[HISS] interstitial O near the a-HfO₂/a-In₂O₃ interface, 5.0 Å deep in the a-In₂O₃ layer measured from interface 2, with bonds to 2 In and 1 O when charged +2, and to 3 In when charged -2 (remark: one site in one model; one charge is only metastable; the glass itself may hold the carrier; includes a wider rearrangement of the stack; the defect moves or rebonds away from this site; not converged with the cell's size; the same calculation in HSE06 missed its lab check): transition level above valence band of amorphous In2O3 (0/-1) = 3.12 eV